Rb2CaMgH6 (Fm-3m) / G0W0 with the Bethe-Salpeter equation (from r²SCAN) / calculated optical band gap (G0W0-BSE): 5.34 eV / lowest direct exciton energy (G0W0+BSE): 5.35 eV / calculated electron–hole binding energy counted in the optical gap E<sub>opt</sub>: 0.74 eV
NaCl-type lutetium nitride / G0W0 with the Wannier-Mott model (from r²SCAN) (remark: with the Wannier-Mott model standing in for that equation, estimated for the indirect exciton, with the direct one at 1.50 eV) / calculated optical band gap (G0W0-BSE): 0.78 eV; vs measured: band gap 1.6 eV (rock-salt)